Calculated properties

At the HSE06 hybrid DFT level, V_O defect in the interface region of HfO<sub>2</sub> on GaAs(110) (5.4 Å into the amorphous HfO2 from interface 1, the upper (110) face of GaAs against HfO2, at a site bonded to 3 Hf) (remark: one site in one model; shallow levels aren't counted; a lower structure may be missing) shows a most stable defect charge state with the Fermi energy at the valence-band maximum of GaAs of 2 e and a stable charge state at the CBM of GaAs of 0.00 e.